First-principles data

With r2SCAN meta-GGA, we obtain for InGa2AlO6 in Pbcn, no. 60 a V/N of 10.9 Å3/atom.